First-principles data

ScAu (Pm-3m), (111) surface
functional: r2SCAN meta-GGA
surface energy: 1.3 J m⁻²